Simulation summary

r2SCAN+rVV10 predicts that a loss peak (mostly the O-H stretch of weakly hydrogen-bonded OH bonded to Si; the lower in wavenumber of 2 such) in the infrared difference spectrum (after less before, reacting groups only, field normal to the surface, 20 cm-1 line width) of the step O-H* + O-MoCl4* → (O)2MoCl3* + HCl (earlier: MoCl5 binds at O-H and loses Cl as HCl) on amorphous SiO₂ with a surface OH density of 4.1 nm⁻² (cell area 1.5 nm²) (remark: not checked against measurements; one small patch, and a learned potential made the glass; the product may have lower forms) has a magnitude of the negative IR difference peak per cell, as the intensity of one line of equal height of 120 km/mol.